First-principles data

1. 4H-SiC, W(Si), 4H polytype, charge 0, spin 1, on the quasi-cubic site of Si, about C3v symmetry, nucleus: Si with 4 C at 1.87 to 1.89 Å, 3.13 Å from the atom with the most spin, mean of 6 alike: r2SCAN on HSE06 geometries atomic spin population (Voronoi partitioning) 0.023 electrons
2. SiO(ads) on Si-terminated WSi2(112), tetragonal phase: optB88-vdW//rev-vdW-DF2 (remark: the same calculation in rev-vdW-DF2 missed its lab check) chemisorption or physisorption energy (negative if bound) -2.32 eV, ΔE_f (vs. H2O(g), SiH4(g), H2(g)) -1.09 eV
3. Ge2 Ni2 Sr1 [I4/mmm], r²SCAN geometry: PBEsol + Boltzmann transport with a constant mean free path (remark: not checked against measurements) transverse orbital magnetoresistance ratio averaged over three axes for field times mean free path of 100 T nm 1.4 %, transverse orbital magnetoresistance ratio averaged over three axes for field times mean free path of 1000 T nm 34 %, ordinary (orbital) longitudinal magnetoresistance averaged over three axes at a field–mean-free-path product of 100 T nm 0.83 %, ordinary (orbital) longitudinal magnetoresistance averaged over three axes at a field–mean-free-path product of 1000 T nm 15 %
4. extra Cu atom in organosilicate glass (SiCOH) with one methyl group to each Si, q = +1, cell-to-cell mean: r2SCAN (remark: the glass is a bond-switching model) Cu Bader charge, initial configuration of migration 0.72 e, M_tot (initial state of migration) 0 Bohr magnetons, nearest-neighbour distance of Cu in the initial state of migration 1.91 Å, deformation energy of the glass, initial site of the hop 0.54 eV
5. gaseous TaOF2, name: difluorooxotantalum: binary-encounter-Bethe (BEB) theory on Hartree-Fock orbitals with an ωB97M-V threshold (remark: not checked against measurements; Hartree-Fock's electronic state may differ from DFT's) k_iz (Maxwellian, T_e = 2 eV) 1e-16 m³/s, k_iz (Maxwellian, T_e = 3 eV) 8.4e-16 m³/s, k_iz (Maxwellian, T_e = 5 eV) 6e-15 m³/s, k_iz (Maxwellian, T_e = 10 eV) 3.6e-14 m³/s
6. ionizing collision of an electron with a free TaCl2(NH2) molecule producing TaCl(NH2) + Cl⁺ + 2e: PBE0-D3(BJ)//ωB97X-D3(BJ) (remark: not checked against measurements; a ground state's spin is unsure) thermodynamic energy threshold E_thr at 0 K 17.92 eV
7. Cu(110) + 8.4 F/nm² (adsorbed on the bare surface), reaction 1/2 F2(g) → F(surface), 0.72 nm² surface cell: r2SCAN+rVV10 (remark: this method missed its lab check) avg. reaction energy, zero to current coverage -3.26 eV, average reaction energy from 5.6 per nm² to this coverage -2.92 eV
8. HfO2 in the amorphous state, reaction Hf-O + H2 → Hf-H + H-O of one molecule with one Hf-O bond, single typical site: bond length 2.2 Å, Hf under attack with 8 O neighbors, departing O with 3 Hf neighbors and angles to the bond of 103° and 144°: r2SCAN+rVV10 (remark: this method missed its lab check on reaction energies; a learned potential made the glass; other bonds change too; the search is unsure in glasses with a metal; the attacked bond doesn't fully break) energy of the product minus that of the free molecule plus the empty glass 2.05 eV